Calculations on rhombohedral Li₄CdAs₂ (#166) with MGGAC yield a calculated E_gap of 0.8 eV.
With DFT-LDA, we obtain for C16F8I2 (P21/c) (at 8 GPa) an electron band mass of 2.04 m_0.
With MACE-MPA-0 (machine-learned potential), we obtain for Pt3Au7 (Amm2) a formation energy from the elements of 0.0 eV atom⁻¹.
Calculations on triclinic Ag₂SrGeS₂Se₂ (#1) (biaxially strained by -1% in the (010) plane) with DFT (PBEsol) (remark: doubtful: the gap is so narrow that the bands may be crossed or inverted) yield a calculated lowest direct band-gap energy E_dir of 0.104 eV.